| compound | symmetry | case | functional | remark | result |
|---|---|---|---|---|---|
| reaction GeHFCl(g) → GeHCl(g) + F(g) | - | - | PBE0-D3(BJ)//ωB97X-D3(BJ) | not checked against measurements | bond dissociation energy D_0 3.80 eV |
| step in which adsorbed IrF$_{6}$ and adsorbed AlI$_{2}$ react to give adsorbed IrF$_{5}$ and adsorbed AlFI$_{2}$ on Al/Ir-terminated IrAl(110) | - | - | optB88-vdW//rev-vdW-DF2 | this method puts whole depositions too far uphill; the surface itself rearranges | reaction energy for separately adsorbed reactants and products -3.33 eV |
| second transition state in the aqueous cleavage of the Si-H bond of Si(BH3⁻)(SiH3)(OH)-H (a cluster model of silicon with boron) by HF | - | 3 further explicit waters, etchant at 1 mol/L, associative path; at this point: Si-H breaks and 3 H transfers | B3LYP-D4/C-PCM | - | Si-H bond distance (bond to the leaving group) 1.647 Å; imag. freq. (abs. value) 583 cm⁻¹ |
| MoOCl$_{3}$* → MoOCl$_{2}$* + Cl* on the Si-terminated tetragonal MoSi$_{2}$(112) surface | - | - | r²SCAN+rVV10//rev-vdW-DF2 | the same calculation in rev-vdW-DF2 missed its lab check; it probably has a faster way to split | E$_{a}$ from the adsorbed reactant 0.03 eV; E$_{TS}$ − E(gas-phase reactant) -3.35 eV |
| single Zn atom on a freestanding h-BN sheet, one layer thick, with one N atom removed | - | - | RPBE on r²SCAN+rVV10 geometries | not checked against measurements | crossing barrier from the upper face to the lower face, with the landed adatom as initial state 3.71 eV; penetration barrier from below, relative to the landing site 3.71 eV |
| O-deficient, Sr-doped monoclinic HfO$_{2}$ (P21/c), 3.12% of cation sites holding Sr and 1.56% of O sites empty for charge neutrality | - | clamped to the polar phase's (111) plane at -2% biaxial strain, in its own lowest orientation, one quasi-random Hf31SrO63 cell | GGA-PBEsol | not checked against measurements; the monoclinic phase is strongly distorted | computed band gap (counting any defect levels) 3.96 eV |
| NH$_{2}$/NH-terminated amorphous Si$_{3}$N$_{4}$ (4.3 NH$_{2}$/nm², 4.3 NH/nm²) | - | (cyclopentadienyl)tris(dimethylamido)hafnium adsorbed on a full inhibitor layer of butanal (bound by butanal → C4H8O*; 0.9 per nm²), 1.16 nm² cell, gas at 10 Pa | transition-state theory on HSE06-D3(BJ)//r²SCAN+rVV10 | not checked against measurements; one patch of a glass that a learned potential made; the slab has a lower form; with estimated vibrations | log10 of the equilibrium site occupancy (fraction of sites) by the intact molecule at 250 °C, neglecting reactions -3.8 |
| gas-phase reaction GeCl3(OEt) → GeCl3 + OEt | - | - | ωB97M-V//PBE0-D3(BJ) | not checked against measurements | BDE at 298 K 349.6 kJ/mol; reaction free energy at 298 K and 1 bar 293 kJ/mol; reaction free energy at 500 K and 1 bar 252 kJ/mol; reaction free energy at 700 K and 1 bar 211 kJ/mol |
| diffusion of the pair of substitutional Cr and a vacancy on Al sites along the (10-14) twin boundary in corundum Al2O3 | - | charge -3 | DD-PBE0 | not checked against measurements; no finite-size charge correction; the two grains differ in potential | migration barrier E$_{m}$, [$\bar{1}$2$\bar{1}$0] direction 2.53 eV; migration barrier E$_{m}$, [$\bar{2}$021] direction 2.43 eV; lowest-direction migration energy relative to bulk -0.60 eV |
| amorphous SiO$_{2}$ with 4.1×10¹⁴ OH/cm² | - | reaction O-H* + LaCp3 → O-La(C5H5)2* + CpH (LaCp3 = tris(cyclopentadienyl)lanthanum), 1.45 nm² cell, gas at 10 Pa | transition-state theory on HSE06-D3(BJ)//r²SCAN+rVV10 | r2SCAN+rVV10 missed its lab check on sticking probabilities; one patch of a glass that a learned potential made; the slab has a lower form | log10(r$_{net}$ / s⁻¹) per site at 150 °C, competing reactions neglected 4.0; log10(r$_{net}$ / s⁻¹) per site at 250 °C, competing reactions neglected 4.1; log10(r$_{net}$ / s⁻¹) per site at 350 °C, competing reactions neglected 4.0; log10(r$_{net}$ / s⁻¹) per site at 450 °C, competing reactions neglected 3.8 |
| gaseous TeOF3 | - | name: trifluorooxotellurium | binary-encounter-Bethe (BEB) theory on Hartree-Fock orbitals with an ωB97M-V threshold | not checked against measurements | Maxwellian EII rate coefficient at kT_e = 2 eV 1.9e-17 m³/s; Maxwellian EII rate coefficient at kT_e = 3 eV 3e-16 m³/s; Maxwellian EII rate coefficient at kT_e = 5 eV 3.5e-15 m³/s; Maxwellian EII rate coefficient at kT_e = 10 eV 2.9e-14 m³/s |
| Co(0001) with adsorbed BH$_{3}$ | - | - | optB88-vdW//rev-vdW-DF2 | the same calculation in rev-vdW-DF2 missed its lab check | chemisorption or physisorption energy (negative if bound) -2.15 eV |
| gas-phase ion-pair formation e⁻ + TaEtCl4 → TaCl4⁻ + C2H5⁺ + e⁻ | - | - | B2GP-PLYP-D3(BJ)//ωB97X-D3(BJ) | not checked against measurements; a ground state's spin is unsure | thermochemical threshold at 0 K 8.66 eV |
| diamond cubic Si | Fd-3m | Cr on Si's site, charge 0, spin 1, about Td symmetry, nucleus: Si with 4 Si at 2.35 to 2.36 Å, 5.95 Å from the atom with the most spin, mean of 12 alike | DD-PBE0 on HSE06 geometries | may be spin-contaminated | spin density integrated over the atom's Voronoi cell -0.013 electrons |
| wurtzite zinc(II) oxide | #186 | Pt replacing Zn | r2SCAN meta-GGA | this charge state isn't settled | shortest Pt–O bond length, q = +2 2.01 Å; Δr(Pt) from the lattice site, q = +2 0.28 Å; shortest Pt–O bond length, q = +1 2.04 Å; Δr(Pt) from the lattice site, q = +1 0.44 Å |
| reaction NH$_{3}$* + Cl* → NH$_{2}$* + HCl* on Ru/Si-terminated CsCl-type RuSi(110) | - | - | optB88-vdW//rev-vdW-DF2 | not checked against measurements | reaction energy for separately adsorbed reactants and products 1.14 eV |
| SiH$_{2}$Cl$_{2}$ on the AlN(0001) surface with 3/4 ML NH$_{2}$ and 1/4 ML NH$_{3}$ on the top Al atoms | - | coverage 1.00 per nm², intact | r²SCAN+rVV10 | the slab has an unscreened polarization field | net QTAIM charge of the adsorbate -0.01 e; adsorption-induced vacuum level shift -0.03 eV |
| cleavage of the Ge–Ge bond in Ge(GeH$_{3}$)(OH)$_{2}$-GeH$_{3}$ (Ge cluster model) by H$_{3}$PO$_{4}$ in aqueous solution | - | 3 further explicit waters, etchant at 1 mol/L, an alternative to the lowest path found, direct path with no adduct | r²SCAN-D4/SMD//B3LYP-D4 | this method missed its lab check; ωB97M-V's barriers for Ge and SiGe are far above those from measured etch rates | effective activation Gibbs energy at 25 °C (maximum rise above the lowest preceding minimum, reactants included) 134.2 kJ/mol |
| 4-layer MoSe$_{2}$ slab with stacking order AbA-CaC-AbA-BcB | - | sites lettered from the bottom, anions in capitals | HSE06 on r²SCAN+rVV10 geometries | not checked against measurements | VBM at Γ relative to the vacuum level above -5.500 eV; layer 1 character of the valence-band maximum (bottom layer = 1) 7 %; layer 2 character of the valence-band maximum (bottom layer = 1) 31 %; layer 3 character of the valence-band maximum (bottom layer = 1) 46 %; layer 4 character of the valence-band maximum (bottom layer = 1) 16 %; CBM at 0.56 of Γ→K vs. vacuum (top surface) -3.952 eV |
| scandium-doped wurtzite GaN, 16.7% of cation sites, column-ordered along the c direction | - | stress-free, Ga40Sc8N48 cell, uniform polarization reversal through the layered hexagonal structure | r²SCAN+rVV10 | not checked against measurements | transition-state energy for polarization switching, relative to the initial polar state 344.0 meV per formula unit; E$_{reversed}$ − E$_{initial}$ (dopants fixed in place) -0.1 meV per formula unit |
| regular hafnium-oxygen bond near the interface of amorphous HfO$_{2}$ on amorphous SiO$_{2}$ | - | 2.1 Å into the amorphous HfO2 from interface 1, total charge 0, reaction: Hf-O + HF → Hf-F + H-O | r²SCAN+rVV10 | one path at one site in one model; not checked against measurements | energy of the reaction-path starting point relative to the neutral site and HF at infinite separation -0.32 eV; E$_{TS}$ relative to neutral site + HF(g) 0.80 eV; FS energy referenced to the separated reactants, neutral site and gas-phase HF 0.74 eV |
| bond-breaking step N$_{2}$H$_{4}$* → NH$_{2}$NH* + H* on chlorine-precovered rhodium (111), 6.0 Cl nm⁻² | - | 1.01 nm² cell | harmonic transition-state theory on optB88-vdW//rev-vdW-DF2 | the same calculation in rev-vdW-DF2 missed its lab check on clean surfaces' barriers; any barrier to entering the layer is left out | decadic logarithm of the reactive sticking coefficient at 300 °C in the absence of blocking by the layer 0.0 |
| amorphous oxide with a metal composition of In:Ga:Zn = 5:1:3 | - | Zn atom (bonded to 4 O; to 5 O without the defect; 3.61 Å from the defect) at an O vacancy holding two H (charge 0; as two H on metals; the missing O was bonded to 3 In and 1 Zn; nearest metals In at 2.0 Å, In at 2.5 Å, Zn at 2.5 Å, In at 2.7 Å and In at 2.8 Å) | LAK on r²SCAN geometries | such values missed their lab check; a learned potential made the glass; includes a lasting rearrangement of the glass | electric quadrupole interaction constant C_Q(⁶⁷Zn) 33.1 MHz |
| the reaction Ni(Me-amd)* + H* → Ni* + HMe-amd* on Ni/Si-terminated NiSi(111) | - | HMe-amd: N,N'-dimethylacetamidine, Me-amd: N,N'-dimethylacetamidinate | harmonic transition-state theory on rev-vdW-DF2 | this method missed its lab check on barriers; the saddle is only one stage's, and another may be higher; DFT didn't follow the whole path | log10 of the forward rate constant in s⁻¹ at 200 °C, per site at unit coverages -2.4; log10 of the forward rate constant in s⁻¹ at 300 °C, per site at unit coverages 0.3; log10 of the forward rate constant in s⁻¹ at 400 °C, per site at unit coverages 2.2; log10 of the site-normalized backward rate constant in s⁻¹ at unit coverages, 300 °C 4.7 |